| compound | symmetry | system | theory | remark | result |
|---|---|---|---|---|---|
| Ge(110), with one H on each top Ge atom | - | etch step (*Ge)(*GeH)2Ge• + COF2(g) → (*Ge)(*GeH)2GeF + COF(g) (the dangling bond taking F from COF2), 1.36 nm² cell | r2SCAN+rVV10 | - | vibrational zero-point correction to ΔE‡ with respect to the pre-reaction adsorption complex -0.09 eV; ZPE correction to the transition-state energy relative to the separated reactants -0.08 eV; zero-point contribution to the adsorption energy of the reactant 0.02 eV; ZPE contribution to the overall reaction energy (reactants and products both separated) -0.10 eV |
| non-crystalline In–Ga–Zn oxide with [In]:[Ga]:[Zn] = 3:2:1 | - | Ga atom (neighbours O at 1.84, 1.85 and 1.89 Å; H at 1.53 Å; nearest metal In at 3.00 Å; 1.53 Å from the defect) at interstitial H (charge -1; as H on metal; nearest metals Ga at 1.5 Å, In at 2.3 Å, Ga at 3.4 Å, Ga at 3.7 Å and Zn at 3.8 Å) | LAK ΔSCF on r2SCAN geometries | not checked against measurements; a learned potential made the glass; usually not the lowest form at this charge; includes a lasting rearrangement of the glass; without the cell's charged background, about 0.2 eV higher per unit of positive charge | Ga 2p chemical shift in binding energy, referenced to the average of all Ga sites in the defect-free film 0.08 eV |
| α-cristobalite SiO2(101) with a single-silanol density of 4.9 nm⁻² | - | band of the antisymmetric N-C stretch of CH3 bonded to N (mixed with the rock of CH3 bonded to N; the 3rd highest in wavenumber of 3 such; one mode per cell) at the reacting site after the step Hf-O-H* + SiH(NMe2)3 → Hf-O-SiH(NMe2)2* + HNMe2 (earlier: HfCl4 binds at O-H and loses Cl as HCl, then H2O replaces the grafted group's Cl with OH, releasing HCl (three times)), 1.6 nm² per periodic cell | r2SCAN+rVV10 | not checked against measurements; the product may have lower forms | out-of-plane IR intensity per cell 20 km/mol |
| atomic O on the Si-terminated C49-TiSi2(021) surface | - | axes a < c < b, 1.2 O atoms/nm², most stable site | rev-vdW-DF2 | this method missed its lab check on pure metals; the real surface would probably be partly covered by its own adatoms | formation energy of adsorbed O from H2O(g) with H2(g) as by-product (negative means exothermic) -1.36 eV |
| β-Ga2O3 | C2/m | Rh on Ga's site, octahedral Ga site, neutral, 1e20 defects/cm³, averaged over directions | PBEsol (partly with r2SCAN force constants) + T-matrix and Boltzmann transport | the same calculation in r2SCAN missed its lab check | k_L (T = 200 K) 26.9 W/m-K; k_L (T = 400 K) 11.8 W/m-K; k_L (T = 600 K) 7.69 W/m-K |
| monoclinic HfO2(001) on amorphous SiO2 | - | Si atom (bonded to 4 O at 1.61 to 1.65 Å; 2.6 Å from the defect's centre; 1.2 Å into the amorphous SiO2 from the interface) at an O vacancy (charge +2; 0.6 Å into the amorphous SiO2 from the interface) in a stack | PBEsol ΔSCF on HSE06 geometries | atoms' shifts narrowly missed their lab check; one small model of the interface; the frozen core made Si's shifts 12% too large in test molecules | Si 2p BE shift vs. the same atom without the defect 1.34 eV; Si 2p initial-state shift referenced to the same atom without the defect 1.27 eV; screening part of the defect-induced Si 2p core-level shift (same atom, with vs. without the defect) 0.07 eV |
| CHF3 on clean In0.5Ga0.5As(110) | - | coverage 0.69 × 10¹⁴ cm⁻², molecular state | r2SCAN+rVV10 | this method missed its lab check; the alloy is an ordered stand-in | adsorption energy, defined as E(adsorbate/surface) − E(surface) − E(free adsorbate) -0.32 eV |
| amorphous In-Zn-O with In:Zn = 1:5 | - | Zn atom (bonded to 4 O; 2.12 Å from the defect) at an O vacancy (charge +2; the missing O was bonded to 4 Zn; nearest metals Zn at 1.9 Å, Zn at 1.9 Å, Zn at 2.1 Å, Zn at 2.3 Å and Zn at 3.4 Å) | HSE06 on r2SCAN geometries | such values missed their lab check; a learned potential made the glass; includes a lasting rearrangement of the glass | ⁶⁷Zn NMR quadrupolar coupling parameter C_Q -17.7 MHz |
| an extra Ge atom in amorphous TaB2 | - | relaxed from the largest voids, mean over sites | PBEsol on r2SCAN geometries | the same calculation in r2SCAN missed its lab check; a learned potential made the glass; other atoms move most in some hops; single hops understate the barrier to diffusion | E_m of the easiest single hop 2.38 eV; solution energy at the transition state of the lowest-barrier hop (bulk Ge reference) 3.87 eV |
| antipolar Pbca ZrO2 (010) slab in vacuum (4 cation layers) | - | orientation given in the axes of a 10.1 × 5.3 × 5.1 Å cell, both faces clean | r2SCAN on r2SCAN+rVV10 geometries | not checked against measurements; it may have no barrier to the lower form; only metastable | surface energy σ (mean of both faces) 1.68 J/m^2; energy measured from that of the bulk P21/c monoclinic structure 712.5 meV per cation; absolute value of the vacuum-level discontinuity across the film 0.00 eV |
| La,W-codoped polar orthorhombic Hf0.5Zr0.5O2 (Pca2₁) with 6.25% La and 3.12% W on the cation sites | - | unstressed, disorder represented by a single Zr15Hf14La2WO64 quasirandom cell | HSE06 | not checked against measurements | lattice parameter a 5.296 Å; b-axis lattice constant 5.088 Å; lattice constant c 5.111 Å |
| polar o-phase (Pca21) ZrO2 containing uncompensated O vacancies at a site concentration of 3.12% | - | (111) film, +2% biaxial strain, Zr32O62 supercell, uniform polarization reversal via the tetragonal phase | PBEsol | the same calculation in r2SCAN+rVV10 missed its lab check; real films switch at far lower fields | E_c (intrinsic, max. path slope, forward) 9.8 MV/cm; homogeneous-switching coercive field from the path's steepest slope, backward 8.8 MV/cm |
| GaF3(01-12) at its fivefold site | - | reaction Ga(dmae)2* + F* + Hdmae(g) → Ga(dmae)3* + HF(g) (dmae = 2-dimethylaminoethoxide) at a top Ga atom (originally bonded to 5 F), 2.01 nm² cell | HSE06-D3(BJ)//r2SCAN+rVV10 | not checked against measurements; a state may be metastable | reaction energy of ligand uptake 0.07 eV |
| amorphous In-Ga-Zn oxide (In:Ga:Zn = 4:1:1) | - | Ga atom (bonded to 5 O; 3.86 Å from the defect) at interstitial H (charge -1; as H on metal; nearest metals Zn at 1.6 Å, In at 2.4 Å, Ga at 2.9 Å, In at 3.0 Å and In at 3.0 Å) | HSE06 on r2SCAN geometries | such values missed their lab check; a learned potential made the glass; usually not the lowest form at this charge | ⁷¹Ga quadrupolar coupling constant C_Q 16.7 MHz |
| Al(CH3)2Cl* → Al(CH3)Cl* + CH3* on the (110) face of NiAl, Al/Ni-terminated, with 8.5 CO nm⁻² preadsorbed | - | slab cell with a surface area of 0.94 nm² | r2SCAN+rVV10//rev-vdW-DF2 | the same calculation in rev-vdW-DF2 missed its lab check on clean surfaces' barriers; the barrier may be too high, as the path starts above the reactants' lowest state; any barrier to entering the layer is left out | E_a,app (from the gas-phase reactant) 0.12 eV |
| dissociation of adsorbed CH3CH2OH to adsorbed CH2CH2OH and H on Rh(111) with 1.9 preadsorbed acetylacetonate ligands per nm² | - | 1.57 nm² cell, acac: acetylacetonate | harmonic transition-state theory on RPBE//rev-vdW-DF2 | any barrier to entering the layer is left out | log₁₀ of the reaction probability per gas-surface collision at 300 °C, without blocking by the layer -16.0 |